{"formula": "4H-silicon carbide", "sg": "P63mc, No. 186", "case": "Gd at the Si position, 4H phase, silicon k position, q = -1, 1×10²⁶ defects/m³, orientation-averaged, no scattering by free electrons or holes", "xc": "PBEsol (partly with r²SCAN force constants) + T-matrix and Boltzmann transport", "remark": "the same calculation in r2SCAN missed its lab check on dopants that give free carriers; the defect's scattering is probably a little low; from a small supercell, whose images affect the defect strongly", "reduction of the lattice thermal conductivity at 300 K [%]": 71, "added thermal resistivity at 300 K [m K/kW]": 5.6}
{"formula": "indium gallium zinc oxide (ZnInGaO4)", "sg": "R3m, No. 160", "case": "Ti at the In position, ordered structure, charge state +1, phonon-carrier scattering neglected, defect concentration 1×10²⁰ cm⁻³, directionally averaged", "xc": "PBEsol (partly with r²SCAN force constants) + T-matrix and Boltzmann transport", "remark": "the same calculation in r2SCAN missed its lab check on dopants that give free carriers; the defect's scattering is probably a little low; the change in the bonds probably reaches beyond the atoms calculated; the real, disordered material conducts heat much less well; probably a little high, from the phonon mesh", "reduction of the lattice thermal conductivity at 300 K [%]": 11, "added thermal resistivity at 300 K [m K/kW]": 5.3}
{"formula": "gallium arsenide (GaAs)", "case": "Zr at the Ga position, [defect] = 1×10²⁰ cm⁻³, q = +1, ignoring scattering from mobile carriers", "xc": "PBEsol (partly with r²SCAN force constants) + T-matrix and Boltzmann transport", "remark": "the same calculation in r2SCAN missed its lab check on dopants that give free carriers; the defect's scattering is probably a little low; from a small supercell, whose images affect the defect strongly", "reduction of the lattice thermal conductivity at 300 K [%]": 47, "added thermal resistivity at 300 K [m K/kW]": 24}
{"formula": "magnesium oxide (MgO)", "case": "Co at the Mg position, [defect] = 1×10²⁰ cm⁻³, q = +1, ignoring scattering from mobile carriers", "xc": "r²SCAN + T-matrix and Boltzmann transport", "remark": "this method missed its lab check on dopants that give free carriers; the defect's scattering is probably a little low", "reduction of the lattice thermal conductivity at 300 K [%]": 12, "added thermal resistivity at 300 K [m K/kW]": 2.6}
{"formula": "wurtzite GaN", "sg": "P63mc", "case": "In on Ga's site, neutral, 1e20 defects/cm³, averaged over directions", "xc": "r²SCAN + T-matrix and Boltzmann transport", "remark": "this method missed its lab check", "reduction of the lattice thermal conductivity at 300 K [%]": 39, "added thermal resistivity at 300 K [m K/kW]": 2.6}
{"formula": "silicon (Si)", "case": "Ag interstitial, [defect] = 1×10²⁰ cm⁻³, q = +1, ignoring scattering from mobile carriers", "xc": "r²SCAN + T-matrix and Boltzmann transport", "remark": "this method missed its lab check on dopants that give free carriers", "reduction of the lattice thermal conductivity at 300 K [%]": 61, "added thermal resistivity at 300 K [m K/kW]": 9.6}
{"formula": "α-alumina", "sg": "R-3c, No. 167", "case": "Si at the O position, 1E20 defects/cm3 of charge +4, Si shifted off its lattice site (interstitial-like, adjacent vacancy), no phonon scattering by carriers, direction-averaged", "xc": "HSE06 (partly with r²SCAN force constants) + T-matrix and Boltzmann transport", "remark": "the same calculation in r2SCAN missed its lab check on dopants that give free carriers; the defect's scattering is probably a little low", "reduction of the lattice thermal conductivity at 300 K [%]": 36, "added thermal resistivity at 300 K [m K/kW]": 15}
{"formula": "aluminum nitride (AlN)", "case": "Ni interstitial, neutral defects, 1 × 10²⁰ cm⁻³, directionally averaged", "xc": "HSE06 (partly with r²SCAN force constants) + T-matrix and Boltzmann transport", "remark": "the same calculation in r2SCAN missed its lab check", "reduction of the lattice thermal conductivity at 300 K [%]": 55, "added thermal resistivity at 300 K [m K/kW]": 3.6}